First-principles data

r2SCAN+rVV10 run on KNa2Cl7 (I4/mmm, no. 139) finished: V/N = 30.3 Å3/atom
r²SCAN run on ordered CrTa0.5Nb0.5O4 (P2, no. 3) finished: V/N = 12.0 Å3/atom